Simulation summary

Calculations on CaCu2Ge2 in I4/mmm with r²SCAN+rVV10 yield an energy released on N2 uptake of 1.39 eV per molecule.

Calculations on NaCl-type erbium antimonide with r²SCAN+rVV10 yield an energy released on N2 uptake of 3.22 eV per molecule.

With r²SCAN+rVV10, we obtain for CaTl2Pb2 in Cmmm an energy released on N2 uptake of 1.79 eV per molecule.